HCOOH* → COOH* + H* on Rh(211) precovered with 9.4 CO/nm², lateral cell area: 1.07 nm²
functional: harmonic transition-state theory on RPBE//rev-vdW-DF2
remark: the layer rearranges into a higher form than its reference, and a lower one may exist; the barrier may be too high, as the path starts above the reactants' lowest state
log10 k_b (s⁻¹ per site, unit coverages) at 300 °C: 8.2

4H-SiC, V_C–Sc_Si pair, 4H polytype, charge -2, spin 1/2, on the hexagonal site of C and the quasi-cubic site of Si, about Cs symmetry, nucleus: Si with 3 C at 1.91 to 1.92 Å, 2.67 Å from the atom with the most spin
functional: DD-PBE0 on HSE06 geometries
local spin population from Voronoi analysis: 0.022 electrons

Br segregant at the N-terminated Cu(111)/TiN(111) coincidence interface, 0.66 nm² of interface per solute atom, surface cell ratio 4:3, relative rotation 30°, residual TiN strain -2.4% / -2.4%
functional: r2SCAN
remark: not checked against measurements; an idealized interface, with no sites tried inside the TiN
E_seg^FS, solute from a bulk substitutional site in Cu to the TiN fracture surface (negative = binding): -4.04 eV

reaction Ru(Me-amd)2(CO)2* → Ru(CH3NC(CH3)NCH2)(Me-amd)(CO)2* + H* on Al/Ru-terminated RuAl(110), Me-amd: N,N'-dimethylacetamidinate
functional: RPBE//rev-vdW-DF2
remark: this method puts whole depositions too far uphill
ΔE_rxn (species adsorbed separately): -0.89 eV

6-atom Bi cluster on Ru(0001) covered by a full monolayer of H in fcc hollow sites, most stable isomer not lying flat on the surface
functional: r²SCAN+rVV10
d_min(Bi-Bi) in the cluster: 3.00 Å
shortest bond length to surface H: 2.40 Å
Bader net charge on the supported cluster (positive = electron-deficient): 1.28 e
sum of the Hirshfeld spin moments of the cluster atoms: 0.0 μB
binding energy of the cluster to the surface, relative to the free cluster in the same frozen geometry (positive if bound): 5.50 eV

non-crystalline In–Ga–Zn oxide with [In]:[Ga]:[Zn] = 3:1:1, O atom (neighbours Ga at 1.87 Å (which has 4 O), In at 2.13 Å (5 O), In at 2.20 Å (4 O); 3.24 Å from the defect) at an O vacancy holding one H (charge 0; as H on metal; the missing O was bonded to 2 In and 1 Zn; nearest metals In at 1.9 Å, Zn at 2.0 Å, In at 2.5 Å, Ga at 3.3 Å and In at 3.5 Å)
functional: HSE06 on r²SCAN geometries
remark: a learned potential made the glass; it may ionize in a larger cell; this form is never the stable one in HSE06
s-projected atomic spin population (PAW sphere): 0.005 electrons
p contribution to the atom's net spin in its projector augmented-wave (PAW) sphere: 0.045 electrons

bare, unpassivated (110) GaAs, surface As atom (bonded to H and 3 Ga; 0.4 Å below the adsorbate-free surface's top heavy atom) beside the adsorbed product of the step H2 → H* + H* (H2 dissociates at a bond to H), adsorbate coverage of 0.74 per nm²
functional: r²SCAN ΔSCF on r²SCAN+rVV10 geometries
remark: its lab check passed, but had no case like this; its calibration, in a metal, may not carry over; the product may have lower forms
As 3d5/2 binding energy (referenced to the vacuum level of the adsorbate-free surface, calibrated to one measured line): 46.39 eV

zinc blende AlAs, Si_Al–Si_Al pair, charge 0, atom: Si with 4 As at 2.34 to 2.41 Å, part of the defect
functional: r2SCAN
QTAIM atomic charge of Si in the ground state: 1.20 e

Si(100)-p(2×2) (clean, buckled dimers), band of the skeletal bend at CH bonded to two C and Hf (the lower in wavenumber of 2 such; 2 modes per cell) at the reacting site after the step HfCp(NMe2)3 → Hf(C5H5)(NMe2)2* + NMe2*, A_cell = 1.2 nm²
functional: PBEsol
remark: not checked against measurements; the product may have lower forms
surface-normal component of the infrared intensity per cell: 0.0 km/mol

an α-In2Se3-type monolayer of GaInS2Se (S-Ga-Se-In-S from the bottom), the polar form is the one with its fourfold metal below, in a form with sixfold metals and the middle anion centred (AbCaB), on its own relaxed lattice
functional: LDA
remark: not checked against measurements
total energy referenced to the polar state: 193.04 meV per 5-atom cell

AlN (10-10) surface, otherwise clean, reaction Ga(C2H5)3(g) + NH2* → NH(Ga(C2H5)2)* + C2H6(g) (exchange with a surface group; the two bonds swap partners) at a surface Al atom, neighbouring N site occupied by H, cell area 1.23 nm²
functional: transition-state theory on ωB97M-V//r²SCAN+rVV10
remark: not checked against measurements; crowded by its periodic images
log₁₀ of the first-order rate constant for reaction from the adsorbed state, in s⁻¹, at 1100 °C: 6.3
log₁₀ of the first-order rate constant for reaction from the adsorbed state, in s⁻¹, at 1350 °C: 7.4
log₁₀ of the first-order rate constant for reaction from the adsorbed state, in s⁻¹, at 1600 °C: 8.2

HfZrO4 (space group Pc), W on Hf's site next to interstitial H, polar orthorhombic phase, Hf and Zr in alternate (001) planes, charge +1, spin 1, about C1 symmetry, nucleus: Hf with 7 O at 2.04 to 2.24 Å, 3.42 Å from the atom with the most spin
functional: HSE06
remark: hardly checked against measurements for such a metal; the isotropic part lacks core polarization
smallest-magnitude principal value of the ¹⁷⁷Hf hyperfine tensor: 8.49 MHz
principal component of A(¹⁷⁷Hf) with the second-largest magnitude: 8.98 MHz
largest-magnitude principal value of the ¹⁷⁷Hf hyperfine tensor: 9.98 MHz

Pca2₁ HfO2:N (3.12% anion-site substitution, 1.56% of O sites vacant for charge compensation), (111) film, 0% biaxial strain, Hf32O61N2 supercell, uniform switching with O crossing the cation planes via Pbcm
functional: PBEsol
remark: not checked against measurements
polarization switching barrier: 181.8 meV per formula unit
relative energy of the reversed state (initial state = 0, dopants not redistributed): 20.0 meV per formula unit
P_sp (half the switching charge along c): 67.2 μC/cm2

TaC (space group Fm-3m, no. 225), free-standing 0.67 nm thick (100) film, 3 atomic layers thick, [011] transport direction, T = 300 K
functional: r2SCAN
remark: not checked against measurements
ballistic conductance divided by width (G_b/W): 8.60 G₀/nm
ballistic Landauer conductance per cross-sectional area G/A: 0.995 ×10¹⁵ S/m²
ballistic conductance per unit area normalised by its bulk value: 0.927
fraction of bulk conductivity at the same constant scattering time: 0.777

non-crystalline In–Ga–Zn oxide with [In]:[Ga]:[Zn] = 1:4:1, O atom (bonded to 1 In and 2 Ga; 2.72 Å from the defect) at an O vacancy holding two H (charge 0; as two H on metals; the missing O was bonded to 3 Ga and 1 Zn; nearest metals Ga at 1.7 Å, Ga at 2.0 Å, Ga at 2.4 Å, Zn at 2.7 Å and Ga at 3.5 Å)
functional: HSE06 on r²SCAN geometries
remark: such values missed their lab check; a learned potential made the glass
¹⁷O QCC (C_Q): 5.87 MHz

gaseous Si(nPr)(OMe)2, name: dimethoxo(propyl)silicon
functional: G0W0@ωB97X-D3(BJ)//ωB97X-D3(BJ)
remark: not checked against measurements
negative of the energy of occupied level 13 relative to vacuum, counted from the highest, degenerate levels grouped: 14.7 eV
negative of the energy of occupied level 14 relative to vacuum, counted from the highest, degenerate levels grouped: 15.1 eV
negative of the energy of occupied level 15 relative to vacuum, counted from the highest, degenerate levels grouped: 15.4 eV
negative of the energy of occupied level 16 relative to vacuum, counted from the highest, degenerate levels grouped: 15.8 eV
negative of the energy of occupied level 17 relative to vacuum, counted from the highest, degenerate levels grouped: 16.4 eV
negative of the energy of occupied level 18 relative to vacuum, counted from the highest, degenerate levels grouped: 17.6 eV